First-principles data

r2SCAN+rVV10 predicts that orthorhombic GeS2 in Fdd2 (at 600 K) has an a-axis phonon thermal conductivity κ_ph of 0.77 W/mK, a lattice contribution to the b-axis thermal conductivity of 0.66 W/mK and a c-axis phonon thermal conductivity k_ph of 0.36 W/mK.